Computed values

Within WC, Ba4Pd (space group Pm-3m) (on the lattice of Ba4Ni) is found to have an average DOS within approximately ±0.2 eV of the Fermi level of 0.855 states/eV per atom.

B$_{3}$N$_{2}$As (space group Fmm2) (on the lattice of B3N2P) was studied in vdW-DF, where its average DOS within approximately ±0.2 eV of the Fermi level equals 0.097 states/eV per atom.

Within PBEsol, D019 Fe$_{3}$Ga (-1% uniaxial strain along [0001]) is found to have an average DOS within approximately ±0.2 eV of the Fermi level of 0.774 states/eV per atom, a spin polarisation near the Fermi level of 15.15 %, a largest on-site spin moment of 2.110 μ_B, a magnetocrystalline anisotropy energy (positive for an easy axis) of -0.163 meV atom⁻¹, a magneto-crystalline anisotropy energy (MAE) per volume (positive values favour an easy axis) of -2.278 MJ/m³ and an orbital magnetic moment μ$_{L}$ of the most magnetic species of 0.049 μ_B. In experiments on unstrained Fe3Ga (Fm-3m), the ordered moment is 2.18 μB (for Fe, 298 K, site D).

Within LDA, ScMnPb (space group P4/nmm) is found to have an average DOS within approximately ±0.2 eV of the Fermi level of 0.711 states/eV per atom, a spin polarisation near the Fermi level of -30.04 %, a Voigt–Reuss–Hill shear modulus of 35.33 GPa, a VRH-averaged elastic modulus E of 94.46 GPa, an elastic modulus C$_{11}$ of 134.0 GPa and an elastic modulus C$_{12}$ of 89.91 GPa.

Within HSE06, CaLaRu$_{4}$Ge$_{4}$ (space group P4/mmm) (on the lattice of CaLaCo4Ge4) is found to have an average DOS within approximately ±0.2 eV of the Fermi level of 0.517 states/eV per atom.

ScNiGa (space group P$\bar{6}$2m) was studied in SCAN, where its average DOS within approximately ±0.2 eV of the Fermi level equals 0.682 states/eV per atom.

Within PBEsol, Ti$_{4}$O$_{5}$ (space group I4/m) (+2% biaxial strain in the (001) plane, other dimensions held) is found to have an average DOS within approximately ±0.2 eV of the Fermi level of 0.482 states/eV per atom, an E(ε) − E(0) of 12.46 meV atom⁻¹ and a direction-averaged in-plane stress σ$_{ip}$ (positive for tension) of 9.603 GPa.

La$_{2}$Pt$_{3}$In$_{3}$ (space group Amm2) was studied in optB88-vdW, where its average DOS within approximately ±0.2 eV of the Fermi level equals 0.484 states/eV per atom.

TiNb$_{2}$Pt$_{4}$Al (space group R$\bar{3}$m) (on the lattice of TiNb2Ru4Al) was studied in r2SCAN, where its average DOS within approximately ±0.2 eV of the Fermi level equals 0.694 states/eV per atom, its elastic modulus C$_{11}$ equals 426.9 GPa, its elastic modulus C$_{12}$ equals 322.9 GPa, its elastic modulus C$_{13}$ equals 179.0 GPa, its elastic modulus C$_{33}$ equals 493.0 GPa and its elastic modulus C$_{44}$ equals 51.11 GPa.

NiCu$_{3}$InBi (space group P3m1) was studied in HSE06, where its average DOS within approximately ±0.2 eV of the Fermi level equals 0.322 states/eV per atom.

Within LDA, W$_{2}$TiTe$_{6}$ (space group P$\bar{6}$m2) is found to have an average DOS within approximately ±0.2 eV of the Fermi level of 0.275 states/eV per atom.

Ir$_{8}$Pt (space group I4/mmm) was studied in LDA, where its average DOS within approximately ±0.2 eV of the Fermi level equals 1.010 states/eV per atom.